Calculated properties

## Pt5B2 in C2/c
r2SCAN results
Pt 5d contribution to N(EF) in states per eV per Pt atom: 0.34
B 2p contribution to N(EF) in states per eV per B atom: 0.18

## Y3Mg3Rh2Zn in P-62m
r2SCAN results
second-order elastic constant C11: 105 GPa
second-order elastic constant C12: 56.5 GPa
second-order elastic constant C13: 63.8 GPa
second-order elastic constant C33: 101 GPa
second-order elastic constant C44: 38.0 GPa

## K2LiFeH6 in P-3m1
r2SCAN results
in-plane (ab) electron effective mass: 6.2 m_0
electron effective mass along [001]: 6.9 m_0

## Mg2ZrPd in F-43m
r2SCAN results
real dielectric function ε1(633 nm): 4.7
imaginary permittivity ε″ at 633 nm: 29

## Sc4Rh3Al in P4/mmm
r2SCAN results
imaginary dielectric function ε2 (interband only) at 3 eV: 11
imaginary dielectric function ε2 (interband only) at 5 eV: 10

## Sn3GeS4 in Pm
r2SCAN+rVV10 results
heat of formation: -0.45 eV atom⁻¹

## SrAg4P2 in R-3m
r2SCAN results
avg. Bader vol. (Sr): 18.7 Å3
avg. Bader vol. (Ag): 18.3 Å3
avg. Bader vol. (P): 23.6 Å3

## Na2TlCdF8 in Pmmm
r2SCAN results
V/N: 12.8 Å³/atom

## CeBeSc2N4 in Cmcm
r2SCAN shifted to the HSE06 gap results
static refractive index n(0): 3.11
ion-clamped dielectric constant: 9.68
refractive index at 589 nm: 4.06
long-wavelength Δn: 0.113
optical anisotropy Δn (589 nm): 0.104
photon energy hν at the 1 per micron onset of direct absorption: 1.80 eV

## AgBO2 in I-42d
r2SCAN results
electron effective mass m*: 0.49 m_0

## CdCl2·H2O in Cmcm
r2SCAN+rVV10 results
m*_DOS (electrons): 0.40 m_0
NC (300 K): 6.4e+18 cm^-3
energy separation between the two lowest conduction bands: 1.60 eV
hole effective mass mp*: 2.3 m_0
hole density-of-states effective mass: 3.9 m_0
effective density of states in the valence band at room temperature: 1.9e+20 cm^-3

## NaBaFeH6 in F-43m
r2SCAN results
Fe atomic magnetic moment μ(Fe): 0.84 μ_B

## La3Ni2Ga4 in C2/m
r2SCAN results
imaginary dielectric function ε2 (interband only) at 0.5 eV: 67
imaginary dielectric function ε2 (interband only) at 0.75 eV: 49
imaginary dielectric function ε2 (interband only) at 1 eV: 42
imaginary dielectric function ε2 (interband only) at 1.25 eV: 31
imaginary dielectric function ε2 (interband only) at 1.5 eV: 23
imaginary dielectric function ε2 (interband only) at 2 eV: 19

## Cs2LiAsS4 in Fddd
HSE06 results
calculated energy gap: 3.27 eV

## Sr6Rh2Sn in Immm
r2SCAN results
mean Bader charge on strontium atoms: 1.12 e
mean Bader charge on rhodium atoms: -1.88 e
mean Bader charge on tin atoms: -2.33 e

## Cs2WF6 in P-3m1
r2SCAN+U results
formation energy relative to the convex hull: 0.0 meV atom⁻¹
volumetric mass density: 5.44 g/cm3